First-principles data

PET-OMat-S (machine-learned potential) run on antifluorite magnesium plumbide, +2% uniaxial strain along [110], other dimensions held (remark: without LO-TO splitting) finished: highest phonon wavenumber at q = 0 (without LO–TO splitting) = 190 cm-1
r2SCAN+D3(BJ) run on AlB₃N₄ (Imm2), at 6 GPa finished: conduction-band effective mass = 0.61 m0
DFT (PBE) run on InAg (P3̄m1), +1% biaxial strain in the (0001) plane (remark: doubtful: the k-mesh, or the interpolation on it, may be too coarse) finished: mean density of states in a window of roughly ±0.2 eV centred on E_F = 0.399 states/eV per atom, mean Fermi speed = 8.823 10⁵ m/s
DFT-LDA run on YNi₂B₂C (yttrium nickel borocarbide) (I4/mmm) finished: mean density of states in a window of roughly ±0.2 eV centred on E_F = 0.469 states/eV per atom
PBE+D3(BJ) run on B₄N₃P (R3̄m) finished: conduction-band effective mass = 0.65 m0
rev-vdW-DF2 run on PtZnO2 (P4/nmm), -1.5% biaxial strain in the (001) plane finished: mean atomic volume = 12.2 Å^3/atom
WC run on Ga₃SbN₄ (P4̄3m) finished: mean atomic volume = 13.1 Å^3/atom
PET-OMat-S (machine-learned potential) run on SnCuNi₂ (Amm2) finished: lowest q = 0 optical phonon frequency ν_opt (minus sign if imaginary) = 79.97 cm-1
DFT (PBEsol) run on Zn₄MgO₅ (Imm2), -1.2% uniaxial strain along [010] finished: conduction-band effective mass = 0.18 m0
SevenNet-0 (machine-learned potential) run on FeCo2 (C2/m), +0.75% uniaxial strain along [001] finished: mean atomic volume = 11.2 Å^3/atom
DFT (PBEsol) run on NaNbO₃ (sodium niobate) (Amm2) (remark: without LO-TO splitting) finished: highest phonon wavenumber at q = 0 (without LO–TO splitting) = 627 cm-1
PBE+D3 run on SbSBr (antimony sulfobromide) (Pnma) finished: conduction-band effective mass = 0.36 m0
DFT-LDA run on InAg₂Mg (Fm3̄m) finished: mean density of states in a window of roughly ±0.2 eV centred on E_F = 0.196 states/eV per atom, mean Fermi speed = 14.50 10⁵ m/s
DFT (PBEsol) run on ferroelectric LiNbO3 (R3c), +0.8% uniaxial strain along [0001] finished: static dielectric constant κ = 37.7 [observed: unstrained LiNbO3 (R3c): static permittivity 28 (single crystal, 298 K, component along modulating field)]
MACE-MPA-0 (machine-learned potential) run on BaCaHf2O6 (Pm) (remark: doubtful) finished: Hill-averaged shear modulus G_H = 54.31 GPa, VRH Young's modulus = 144.5 GPa, Poisson's ratio (Voigt–Reuss–Hill average) = 0.330, longitudinal acoustic velocity (polycrystalline average) = 5.453 km/s, transverse elastic wave velocity in the polycrystal = 2.745 km/s, Θ_D (elastic) = 375.6 K
SevenNet-l3i5+D3(BJ) (machine-learned potential) run on Sn3GeO8 (Immm), +0.5% biaxial strain in the (100) plane finished: mean atomic volume = 11.8 Å^3/atom